crystal  case  method  remark  thermochemical threshold energy at 0 K [eV]
gas-phase dissociative ionization e⁻ + SiCl3(hfac) → SiCl3⁺ + hfac + 2 e⁻  hfac: hexafluoroacetylacetonato  B2GP-PLYP-D3(BJ)//ωB97X-D3(BJ)  not checked against measurements  12.20
gas-phase dissociative ionization e⁻ + MoCpCl(CO) → MoCp(CO)⁺ + Cl + 2 e⁻  -  CCSD(T)//ωB97X-D3(BJ)  not checked against measurements; some of this molecule's thresholds have a large triples correction  10.96
gas-phase dissociative electron attachment e⁻ + Pt(OH)(acac) → Pt(acac) + OH⁻  acac: acetylacetonato  r²SCAN-D4//ωB97X-D3(BJ)  not checked against measurements  2.17
gas-phase dissociative ionization e⁻ + SbMe2(OSiMe3) → SbMe(OSiMe3)⁺ + CH3 + 2 e⁻  -  r²SCAN-D4//ωB97X-D3(BJ)  not checked against measurements  9.39
the gas-phase dissociative electron attachment e⁻ + W(CO)5(NMe3) → W(CO)5⁻ + NMe3  -  PBE0-D3(BJ)//ωB97X-D3(BJ)  not checked against measurements  -0.73
gas-phase ion-pair formation e⁻ + BH(tBu)2 → BH(tBu)⁺ (rearranged) + tBu⁻ + e⁻  -  ωB97M-V//ωB97X-D3(BJ)  not checked against measurements  9.84
gas-phase dissociative ionization e⁻ + Sn(NMe2)2 → Sn(NMe2) + NMe2⁺ (rearranged) + 2 e⁻  -  B2GP-PLYP-D3(BJ)//ωB97X-D3(BJ)  not checked against measurements  8.30
gas-phase electron-impact dissociative ionization Fe(CO)$_{3}$(NH$_{3}$) + e⁻ → CO⁺ + Fe(CO)$_{2}$(NH$_{3}$) + 2e⁻  -  CCSD(T)//ωB97X-D3(BJ)  not checked against measurements; some of this molecule's thresholds have a large triples correction; spin-contaminated  15.71
the gas-phase dissociative ionization e⁻ + Sc(allyl)3 → Sc(allyl)2⁺ + allyl + 2 e⁻  -  r²SCAN-D4//ωB97X-D3(BJ)  not checked against measurements  8.09
gas-phase dissociative electron attachment e⁻ + SeCl(OSiMe3) → Se(OSiMe3)⁻ + Cl  -  PBE0-D3(BJ)//ωB97X-D3(BJ)  not checked against measurements  0.76
F atom elimination upon electron attachment to isolated GeF$_{4}$(OH$_{2}$) yielding GeF$_{3}$(OH$_{2}$)⁻ as fragments held weakly together  -  CCSD(T)//ωB97X-D3(BJ)  not checked against measurements  1.37
the gas-phase dissociative ionization e⁻ + Se(NEtMe)2 → Se(NEtMe) + NEtMe⁺ (rearranged) + 2 e⁻  -  PBE0-D3(BJ)//ωB97X-D3(BJ)  not checked against measurements  6.94